{"compound": "ordered In0.375Ga0.125Al0.5Sb0.125As0.875", "space_group": "Pm, #6", "system": "biaxially strained by +1.2% in the (100) plane", "method": "PET-OMat-S (machine-learned potential)", "strain-induced change in total energy [meV per atom]": 2.223, "mean in-plane stress σ∥ (positive = tensile) [GPa]": 1.124}
{"compound": "B1 Ga1 P2", "space_group": "R3m, #160", "system": "cell parameters taken from GaBAs2", "method": "r2SCAN", "elastic modulus C33 [GPa]": 183.5, "elastic modulus C44 [GPa]": 64.57, "ν_VRH": 0.101, "longitudinal wave velocity of the polycrystalline aggregate [km s⁻¹]": 6.706, "speed of sound (shear waves, polycrystal) [km s⁻¹]": 4.467, "Debye temperature from elastic wave velocities [K]": 553.6}